formula	space group	case	theory	remark	result
Si2N2O (disilicon dinitride oxide)	-	recoiling O atom, sinoite structure, axes c < b < a, bonded to 2 Si, 200-atom cell at 0 K, kicked about 3° off [100], 18° from pointing at a bonded neighbour, on a line that passes 0.5 Å from the Si atom 1.6 Å ahead, one trajectory after a recoil of 35.7 eV	r2SCAN meta-GGA	not checked against measurements	potential energy over the perfect crystal's (at the trajectory's highest frame) 28.16 eV
AlAs	F-43m	recoiling Al atom, bonded to 4 As, 144-atom cell at 0 K, kicked along [-1 1 0.2], 43° from pointing at a bonded neighbour, on a line that passes 0.6 Å from the Al atom 4.0 Å ahead, one trajectory after a recoil of 10.9 eV	r2SCAN meta-GGA	not checked against measurements	potential energy over the perfect crystal's (at the trajectory's highest frame) 9.59 eV
WS2	-	recoiling S atom, 2H polytype, bonded to 3 W, 150-atom cell at 0 K, at r2SCAN+rVV10's lattice, kicked about 3° off [10-10], 65° from pointing at a bonded neighbour, on a line that passes 1.4 Å from the W atom 3.7 Å ahead, one trajectory after a recoil of 24.8 eV	HSE06 on r²SCAN geometries	not checked against measurements; may be off, as a trajectory didn't conserve energy well	potential energy over the perfect crystal's (at the trajectory's highest frame) 20.83 eV
SiO2 (silicon dioxide)	-	recoiling O atom, α-quartz structure, bonded to 2 Si, 180-atom cell at 0 K, kicked about 3° off the line of one of its bonds, towards that neighbour, 3° from pointing at a bonded neighbour, 71° from the c axis, on a line that passes 0.1 Å from the Si atom 1.6 Å ahead, one trajectory after a recoil of 51.4 eV	HSE06 on r²SCAN geometries	not checked against measurements; the pseudopotentials are a few % off in the closest collision	potential energy over the perfect crystal's (at the trajectory's highest frame) 39.81 eV
GaSb (gallium antimonide)	F-43m, no. 216	recoiling Ga atom, bonded to 4 Sb, 144-atom cell at 0 K, kicked about 3° off [100], 53° from pointing at a bonded neighbour, on a line that passes 2.0 Å from the Sb atom 4.7 Å ahead, one trajectory after a recoil of 13.1 eV	PBEsol on r²SCAN geometries	not checked against measurements	potential energy over the perfect crystal's (at the trajectory's highest frame) 9.68 eV
InP (indium(III) phosphide)	F-43m, no. 216	recoiling In atom, bonded to 4 P, 144-atom cell at 0 K, kicked along [0.27 -0.77 1], 48° from pointing at a bonded neighbour, on a line that passes 1.0 Å from the In atom 4.0 Å ahead, one trajectory after a recoil of 15.7 eV	r²SCAN molecular dynamics	-	potential energy over the perfect crystal's (at 837.73 fs) 8.85 eV
Si3N4 (silicon nitride)	-	recoiling N atom, β-Si3N4 structure, on a threefold axis, bonded to 3 Si, 182-atom cell at 0 K, kicked along [-0.96 1 -0.04 0.97], 15° from pointing at a bonded neighbour, on a line that passes 0.5 Å from the Si atom 1.7 Å ahead, one trajectory after a recoil of 42.8 eV	r²SCAN molecular dynamics	-	potential energy over the perfect crystal's (at 292.66 fs) 20.05 eV; potential energy over the perfect crystal's (at 440.45 fs) 15.48 eV
GaP (gallium(III) phosphide)	F-43m, no. 216	recoiling P atom, bonded to 4 Ga, 144-atom cell at 0 K, kicked along [-0.2 -1 -0.57], 29° from pointing at a bonded neighbour, on a line that passes 1.1 Å from the Ga atom 2.1 Å ahead, one trajectory after a recoil of 20.6 eV	HSE06 on r²SCAN geometries	not checked against measurements; may be off, as a trajectory didn't conserve energy well	potential energy over the perfect crystal's (at the trajectory's highest frame) 17.46 eV
AlSb (aluminum antimonide)	F-43m, no. 216	recoiling Sb atom, bonded to 4 Al, 144-atom cell at 0 K, kicked along [1 0.08 0.09], 55° from pointing at a bonded neighbour, on a line that passes 1.6 Å from the Al atom 4.9 Å ahead, one trajectory after a recoil of 14.3 eV	r²SCAN molecular dynamics	-	potential energy over the perfect crystal's (at 7.57 fs) 0.55 eV; potential energy over the perfect crystal's (at 9.98 fs) 0.91 eV; potential energy over the perfect crystal's (at 14.91 fs) 1.74 eV; potential energy over the perfect crystal's (at 22.69 fs) 2.88 eV; potential energy over the perfect crystal's (at 33.96 fs) 4.08 eV; potential energy over the perfect crystal's (at 53.07 fs) 6.55 eV
BN (boron nitride)	-	recoiling B atom, hexagonal BN structure, bonded to 3 N, 192-atom cell at 0 K, at r2SCAN+rVV10's lattice, kicked along [-0.46 -0.54 1 -0.4], 46° from pointing at a bonded neighbour, on a line that passes 1.0 Å from the N atom 1.0 Å ahead, one trajectory after a recoil of 24.8 eV	r²SCAN molecular dynamics	-	potential energy over the perfect crystal's (at 2.14 fs) 3.43 eV; potential energy over the perfect crystal's (at 3.22 fs) 6.09 eV; potential energy over the perfect crystal's (at 4.95 fs) 8.00 eV; potential energy over the perfect crystal's (at 6.88 fs) 9.64 eV; potential energy over the perfect crystal's (at 10.43 fs) 13.71 eV; potential energy over the perfect crystal's (at 15.55 fs) 17.23 eV
Sb2Te3 (antimony tritelluride)	-	recoiling Sb atom, tetradymite structure, bonded to 6 Te, 140-atom cell at 0 K, at r2SCAN+rVV10's lattice, kicked about 3° off [10-10], 42° from pointing at a bonded neighbour, on a line that passes 2.1 Å from the Te atom 2.4 Å ahead, one trajectory after a recoil of 9.95 eV	PBEsol on r²SCAN geometries	not checked against measurements	potential energy over the perfect crystal's (at the trajectory's highest frame) 6.71 eV